[TPSS] HfZrSnS6 (space group P3m1, No. 156): computed band gap = 0.0 eV
[BEEF-vdW] Ti2Co3Ga (space group R-3m, No. 166), on the lattice of Sc2Co3Ga: computed band gap = 0.0 eV